Computed values

With r2SCAN+U+rVV10, we obtain for TiVI6 (P-31m, #162) a largest sphere-integrated spin magnetic moment of 2.51 μ_B. Calculations on Cu2ZnIrO6 (P1) with r2SCAN+U yield a largest sphere-integrated spin magnetic moment of 0.92 μ_B. With r2SCAN, we obtain for La3Mg3Co2 (C2/m) a largest sphere-integrated spin magnetic moment of 0.95 μ_B. With r2SCAN, we obtain for Ca2MnIr4Ge3 (P-4m2) a largest sphere-integrated spin magnetic moment of 3.64 μ_B. With r2SCAN, we obtain for Sc2MnAlC (P4/mmm, #123) a largest sphere-integrated spin magnetic moment of 2.95 μ_B. Calculations on Rb2WCl6 (C2/m, #12) with r2SCAN+U+rVV10 yield a largest sphere-integrated spin magnetic moment of 1.26 μ_B. Calculations on Li2AgRhF8 (Cmmm) with r2SCAN yield a largest sphere-integrated spin magnetic moment of 0.58 μ_B. Calculations on SnVS2 (R-3m, #166) with r2SCAN yield a largest sphere-integrated spin magnetic moment of 1.45 μ_B. Calculations on MnPd6Ga2 (C2/m, #12) with r2SCAN yield a largest sphere-integrated spin magnetic moment of 4.04 μ_B. Calculations on Rb2GdScS4 (P-3m1, #164) with r2SCAN+rVV10 yield a largest sphere-integrated spin magnetic moment of 6.96 μ_B. With r2SCAN, we obtain for VZn3 (R-3m) a largest sphere-integrated spin magnetic moment of 1.51 μ_B. With r2SCAN, we obtain for FeNi4Zn5 (P4/mmm, #123) a largest sphere-integrated spin magnetic moment of 2.81 μ_B. With r2SCAN, we obtain for Ca2Mn2C3 (C2/m, #12) a largest sphere-integrated spin magnetic moment of 1.30 μ_B. With r2SCAN, we obtain for Ag(BF4)F (C2/c, #15) a largest sphere-integrated spin magnetic moment of 0.45 μ_B, an average spin splitting in the highest 1 eV of occupied states of 0.010 eV, an average spin splitting within 1 eV above the conduction band minimum of 0.014 eV and a min E(other magnetic orders) − min E(altermagnetic orders) of -0.1 meV per magnetic atom. Calculations on V2Co3Pt (Cmmm) with r2SCAN yield a largest sphere-integrated spin magnetic moment of 1.54 μ_B. With r2SCAN, we obtain for MnPt5 (C2/m, #12) a largest sphere-integrated spin magnetic moment of 4.09 μ_B.